DFT results

Q: What does r²SCAN give for Cd on Zn's site in ZnTe (F-43m) (neutral) (remark: a lower structure may have been missed; this charge state may not be the stable one)?
A: The displacement of Cd from the lattice site is 0.01 Å.

Q: What does r²SCAN give for Cd substituting for C (CdC) in 3C-SiC (q = +1, 3 unpaired spins)?
A: The displacement of Cd from the lattice site is 0.00 Å.